- B2 TiRu (Pm-3m), +6.75% shear strain between [001] and [110]: optB86b-vdW lowest zone-centre optic mode frequency (negative when imaginary) 207.8 cm⁻¹
- Ag<sub>3</sub>Cu (P4/mmm, No. 123): DFT (r2SCAN) lattice parameter along the a axis 2.860 Å, c-axis length 7.760 Å, density ρ 10.13 g/cc, ⟨d<sub>NN</sub>⟩ 2.733 Å
- MgCdSc8Zr2 (I4/mmm), -0.8% biaxial strain in the (110) plane: hybrid DFT (HSE06) calculated band gap 0.00 eV
- CsPd<sub>2</sub>H (Fd-3m, No. 227): optB88-vdW ν<sub>VRH</sub> 0.359, isotropic aggregate V<sub>P</sub> 3.309 km s⁻¹, S-wave velocity of the polycrystalline material 1.551 km s⁻¹, θ<sub>D</sub> from the mean sound velocity 194.7 K
- LuScAs2O8 (I-4): DFT-PBEsol formation energy per atom -2.36 eV atom⁻¹
- ordered Si<sub>0.5</sub>Sn<sub>0.5</sub> (P6<sub>3</sub>mc, No. 186), (0001)-plane biaxial strain: -1%: DFT (LDA) calculated band gap 0.37 eV
- ordered CdS<sub>0.25</sub>Te<sub>0.75</sub> (Cm, No. 8): TASK calculated band gap 1.66 eV
- BaCoSiO<sub>6</sub> (P312, No. 149): DFT-PBEsol (remark: not the ground state) calculated band gap 0.00 eV
- Ba2MgB2O6 (R-3m): rSCAN calculated band gap 5.51 eV
- MoV<sub>2</sub>S<sub>6</sub> (R-3, No. 148): r²SCAN-L density of states within about 0.2 eV of the Fermi energy 0.647 states/eV per atom
- HgBeZn2S2Se2 (P2), strained +1.5% in shear between [001] and [010]: PET-MAD-S 1.6 (machine-learned potential) E<sub>strained</sub> − E<sub>unstrained</sub> 0.469 meV per atom, shear stress 0.510 GPa
- Cd<sub>2</sub>Al<sub>2</sub>S<sub>2</sub>Se<sub>3</sub> (P-3m1, No. 164), constrained to the Mg<sub>2</sub>Al<sub>2</sub>S<sub>2</sub>Se<sub>3</sub> lattice: rVV10 (remark: without LO-TO splitting) highest-frequency Γ mode without LO–TO splitting 558 cm⁻¹
- Rh<sub>5</sub>Mg (Cmmm, No. 65): r²SCAN+SOC formation energy per atom -0.12 eV atom⁻¹
- Na<sub>2</sub>InGaTe<sub>4</sub> (I-4, No. 82): DFT (r2SCAN) calculated band gap 1.88 eV
- Cs<sub>3</sub>Cl<sub>2</sub>Br (P-3m1, No. 164): hybrid DFT (HSE06) calculated band gap 5.67 eV
- Ga4P2AsSb (P3m1), +2% uniaxial strain along [1-100], other dimensions held: PET-OMat-S (machine-learned potential) lowest zone-centre optic mode frequency (negative when imaginary) 39.25 cm⁻¹